Compound; Theory; Remark; Electron barrier from the first layer into the second [eV]; Hole barrier from the first layer into the second [eV]; Calculated first layer's gap [eV]; Calculated second layer's gap [eV]
InP₀.₁₂₅Sb₀.₈₇₅/In₀.₈₇₅Ga₀.₁₂₅Sb heterojunction, coherently strained to (001)-oriented In₀.₈₇₅Ga₀.₁₂₅Sb; HSE06 with spin–orbit coupling; a layer has next to no gap; 0.053; -0.039; 0.038; 0.051